Computed values

Calculations on manganese incorporated on the vanadium sublattice in alpha-V2O5 (space group Pmmn, #59) (12.5% Mn) with r²SCAN0 yield a calculated E_gap (HOMO-LUMO) of 4.424 eV, a net spin magnetization integrated over the cell of 2 μB and a highest spin magnetic moment among all atomic sites of 2.649 μB.
With DFT-r2SCAN, we obtain for LaGaSbBi (space group P2_1, #4) a calculated E_gap (HOMO-LUMO) of 0.000 eV.